DFT results

Compound & Symmetry & Theory & Mean atomic volume [A^3/atom] \\
\hline
BaMg2(PO4)2 & R-3, #148 & r²SCAN & 12.1 \\